{"compound": "4H-SiC", "system": "substitutional W impurity at the Si site (WSi), 4H polytype, quasi-cubic (k) Si site, charge +1, 1 unpaired electron, no free-carrier scattering, averaged over directions", "method": "r2SCAN + T-matrix and Boltzmann transport", "remark": "this method missed its lab check on dopants that give free carriers; the defect's scattering is probably a little low; leaves out scattering by the defect's spin or reorientation; rough, as it's largely extrapolated to long waves; rough, as its electronic state depends on the k-points", "300 K lattice thermal conductivity at a defect density of 1E21 cm-3 [W m-1 K-1]": 35.0}
{"compound": "GaInZnO4", "space_group": "R3m", "system": "substitutional Ge impurity at the In site (GeIn), ordered model, charge +1, no free-carrier scattering, 1e20 defects/cm³", "method": "r2SCAN + T-matrix and Boltzmann transport", "remark": "this method missed its lab check on dopants that give free carriers; the defect's scattering is probably a little low; the real, disordered material conducts heat much less well", "κph(300 K) along c [W m-1 K-1]": 16.3}
{"compound": "c-In2O3", "system": "P in an interstitial position (P_i), charge +5, no free-carrier scattering, 1e20 defects/cm³", "method": "PBEsol (partly with r2SCAN force constants) + T-matrix and Boltzmann transport", "remark": "the same calculation in r2SCAN missed its lab check on dopants that give free carriers; the defect's scattering is probably a little low; rough, as an atom is too loosely held to be harmonic", "LTC at 300 K with a 20 nm boundary MFP [W m-1 K-1]": 2.37, "LTC at 300 K with a 100 nm boundary MFP [W m-1 K-1]": 2.86, "LTC at 300 K with a 1000 nm boundary MFP [W m-1 K-1]": 3.34}
{"compound": "cubic ZnTe", "system": "substitutional H impurity at the Te site (HTe), charge +1, H relaxed off the site, like an interstitial beside a vacancy, no free-carrier scattering, 1e20 defects/cm³", "method": "HSE06 (partly with r2SCAN force constants) + T-matrix and Boltzmann transport", "remark": "the same calculation in r2SCAN missed its lab check on dopants that give free carriers; the defect's scattering is probably a little low", "LTC at 300 K with a 20 nm boundary MFP [W m-1 K-1]": 1.98, "LTC at 300 K with a 100 nm boundary MFP [W m-1 K-1]": 3.30, "LTC at 300 K with a 1000 nm boundary MFP [W m-1 K-1]": 5.28}
{"compound": "cubic diamond (C)", "system": "Cu in an interstitial position (Cu_i), charge -2, 1 unpaired electron, no free-carrier scattering", "method": "r2SCAN + T-matrix and Boltzmann transport", "remark": "this method missed its lab check on dopants that give free carriers; leaves out scattering by the defect's spin or reorientation", "phonon thermal conductivity at 300 K and a defect density of 1 × 10¹⁷ cm⁻³ [W m-1 K-1]": 2300, "lattice thermal conductivity (LTC) with 1 × 10^18 defects/cm^3 at T = 300 K [W m-1 K-1]": 2070, "lattice thermal conductivity κl (300 K, 1e19 defects/cm³) [W m-1 K-1]": 1190, "kph (300 K, defect conc. 1e20 cm⁻³) [W m-1 K-1]": 335}
{"compound": "wurtzite AlN", "space_group": "P63mc", "system": "substitutional Au impurity at the Al site (AuAl), neutral, 2 unpaired electrons, 1e20 defects/cm³", "method": "r2SCAN + T-matrix and Boltzmann transport", "remark": "this method missed its lab check; leaves out scattering by the defect's spin or reorientation; rough, as its electronic state depends on the k-points", "in-plane (⊥ c) lattice thermal conductivity at 300 K [W m-1 K-1]": 88.2, "κph(300 K) along c [W m-1 K-1]": 105}